DFT results

r2SCAN gives Sc₂Ti₂O₇(110) [#227] (remark: perhaps lowered by a distortion) a surface energy of 1.01 J/m2.
r2SCAN predicts that MgRh₂Sn [#225] has a volume of 15.5 Å³/atom.
an optimally tuned hybrid (PBE-based, with a spin-orbit correction) gives Cu2MgSiS4 [Pmn21] a calculated excess of the least direct gap over the band gap, by the optimally tuned hybrid of 0.00 eV.
HSE06 gives 24R-silicon carbide a calculated least direct gap of 3.81 eV. Experiment gives SiC (cubic, F-43m) a smallest direct gap of 6.0 eV (300 K).